r²SCAN predicts that La2PdPt2 (Immm, No. 71) has a compression modulus of 99 GPa.
r²SCAN gives Ti4MoCo5 (P4/mmm, No. 123) a compression modulus of 172 GPa.
r2SCAN+rVV10 predicts that vacancy-ordered double perovskite cesium titanium(IV) chloride has a compression modulus of 16 GPa.
r²SCAN gives Rh2UO6 (P42/mnm, No. 136) a compression modulus of 224 GPa.
r²SCAN gives LaNi9In2 (P4/mbm, No. 127) a compression modulus of 147 GPa.
r²SCAN predicts that Sc3Al (Pm-3m, No. 221) has a compression modulus of 65 GPa.
r²SCAN gives SmZnSn (P63/mmc, No. 194) a compression modulus of 69 GPa.
r²SCAN gives Ti5Mn4 (P-3m1, No. 164) a compression modulus of 79 GPa.
r²SCAN gives Bi2Cu2O2TeS (P4mm) a compression modulus of 80 GPa.
r²SCAN predicts that Mn(N2H4)(SO4) (Pccn, No. 56) has a compression modulus of 38 GPa.
r²SCAN gives ZrZnGa2 (P4/mmm, No. 123) a compression modulus of 112 GPa.
r²SCAN gives Nb2MoSi2 (P4/mbm, No. 127) a compression modulus of 217 GPa.